Simulation summary

| crystal | space group | case | theory | remark | result |
|---|---|---|---|---|---|
| monoclinic hafnia | P2₁/c, monoclinic | Fe_{Hf} center, charge +2, spin 3, about C1 symmetry, nucleus: O with 1 Fe at 1.80 Å and 2 Hf at 2.16 to 2.18 Å, 1.8 Å from the atom with the most spin | r²SCAN on HSE06 geometries | a lower, rearranged state exists | quadrupole coupling eQVzz/h of ¹⁷O -4.20 MHz; net spin on the atom (in its Voronoi cell) 0.185 electrons |
| alpha-quartz silicon dioxide | - | Hᵢ–P_{Si} center, charge +1, spin 1/2, about C1 symmetry, nucleus: O with 1 P at 1.51 Å and 1 Si at 1.65 Å, 1.51 Å from the atom with the most spin | r²SCAN on HSE06 geometries | this charge is never the stable one | quadrupole coupling eQVzz/h of ¹⁷O -7.21 MHz; net spin on the atom (in its Voronoi cell) 0.102 electrons |
| IGZO | P2/m, monoclinic | Vac_{Zn}–Si_{Ga} center, Ga and Zn ordered in rows, charge 0, spin 1/2, about C1 symmetry, nucleus: O with 2 Ga at 1.87 to 2.18 Å and 2 Zn at 2.01 to 2.03 Å, 2.54 Å from the atom with the most spin | r²SCAN on HSE06 geometries | this charge is never the stable one | quadrupole coupling eQVzz/h of ¹⁷O -2.77 MHz; net spin on the atom (in its Voronoi cell) 0.088 electrons |
| sapphire (aluminum oxide) | - | Hᵢ–Mg_{Al} center, charge -1, spin 1/2, about C3 symmetry, nucleus: O with 3 Al at 1.82 to 1.91 Å and 1 Mg at 1.99 Å, 2.1 Å from the atom with the most spin, mean of 3 alike | r²SCAN on HSE06 geometries | this charge is never the stable one; the sign means little, as η is near 1 | quadrupole coupling eQVzz/h of ¹⁷O 2.14 MHz |
| 4H-silicon carbide | - | O_{C}–B_{C} center, 4H polytype, charge 0, spin 1/2, on the hexagonal site of C and the quasi-cubic site of C, about Cs symmetry, nucleus: O with 3 Si at 1.81 to 1.88 Å, part of the defect, 2.63 Å from the atom with the most spin | r²SCAN on HSE06 geometries | - | quadrupole coupling eQVzz/h of ¹⁷O 6.22 MHz; net spin on the atom (in its Voronoi cell) 0.109 electrons |
| B1 magnesia | - | Hᵢ–Vac_{Mg} center, charge +1, spin 1, about Cs symmetry, nucleus: O with 5 Mg at 2.05 to 2.09 Å, 3.03 Å from the atom with the most spin, mean of 2 alike | r²SCAN on HSE06 geometries | HSE06, which gave the structure, may spread the hole too far | quadrupole coupling eQVzz/h of ¹⁷O -1.93 MHz; net spin on the atom (in its Voronoi cell) 0.148 electrons |
| antiferrodistortive STO | - | Al_{Ti} center, charge +1, spin 1, about C1 symmetry, nucleus: O with 2 Ti at 1.96 Å and 2 Sr at 2.62 to 2.71 Å, 2.71 Å from the atom with the most spin, mean of 2 alike | r²SCAN on HSE06 geometries | some of the distortion may be the host's own | quadrupole coupling eQVzz/h of ¹⁷O -1.35 MHz; net spin on the atom (in its Voronoi cell) 0.071 electrons |
| beta-gallium(III) oxide | - | Oᵢ center, charge -1, spin 1/2, about Ci symmetry, nucleus: O with 3 Ga at 1.87 to 1.93 Å and 1 O at 2.13 Å, 2.13 Å from the atom with the most spin, mean of 2 alike | r²SCAN on HSE06 geometries | this charge is never the stable one | quadrupole coupling eQVzz/h of ¹⁷O 2.79 MHz; net spin on the atom (in its Voronoi cell) 0.179 electrons |
| ordered Hf₀.₅Zr₀.₅O₂ | Pc, monoclinic | Hᵢ–F_{O} center, polar orthorhombic phase, Hf and Zr in alternate (001) planes, charge +1, spin 1/2, on the O site with 1 Hf and 2 Zr at a mean 2.11 Å, about C1 symmetry, nucleus: O with 2 Hf at 2.14 to 2.18 Å and 2 Zr at 2.14 to 2.18 Å, 2.18 Å from the atom with the most spin | r²SCAN on HSE06 geometries | this charge is never the stable one | quadrupole coupling eQVzz/h of ¹⁷O -0.87 MHz; net spin on the atom (in its Voronoi cell) 0.079 electrons |
| disilicon dinitride oxide | Cmc2₁, orthorhombic | Vac_{Si}–F_{O} center, charge -1, spin 1, about C1 symmetry, nucleus: O with 2 Si at 1.62 to 1.63 Å, 5.27 Å from the atom with the most spin | r²SCAN on HSE06 geometries | - | quadrupole coupling eQVzz/h of ¹⁷O -5.06 MHz; net spin on the atom (in its Voronoi cell) 0.012 electrons |
| rutile (titania) | - | Mg_{Ti} center, charge -1, spin 1/2, about Cs symmetry, nucleus: O with 1 Mg at 2.08 Å and 2 Ti at 2.08 to 2.10 Å, with the most spin | r²SCAN on HSE06 geometries | this charge is never the stable one | quadrupole coupling eQVzz/h of ¹⁷O -13.4 MHz; net spin on the atom (in its Voronoi cell) 0.812 electrons |
| HfSiO4 | I41/amd | N on O's site next to a vacancy of O, charge +2, spin 1/2, about Cs symmetry, nucleus: O with 1 Si at 1.63 Å and 2 Hf at 2.14 to 2.19 Å, 2.95 Å from the atom with the most spin, mean of 2 alike | PBEsol on HSE06 geometries | the sign means little, as η is near 1 | quadrupole coupling eQVzz/h of ¹⁷O -2.40 MHz |